First-principles data

compound, symmetry, method, remark, result
AlCa₄, "Ibam, orthorhombic", DFT (r2SCAN), -, volume per atom 37.6 Å³ per atom
AgGa₂InSc₄, "R3̄m, rhombohedral", DFT (r2SCAN), "metallic, and in good metals electrons carry most of the heat", Pugh's ratio B/G 2.53; P-wave velocity VP 4.72 km s⁻¹; speed of sound (transverse waves) 2.40 km s⁻¹; Debye-averaged speed of sound 2.69 km s⁻¹; characteristic Debye temperature Θ 295 K; glass limit of κ_lat 0.72 W m-1 K-1
GdCuSnSe3, Cmcm, DFT (r2SCAN), -, ΔEf -1.05 eV/atom
CsGaTe₂, "C2/c, monoclinic", r²SCAN+rVV10, -, B0 21 GPa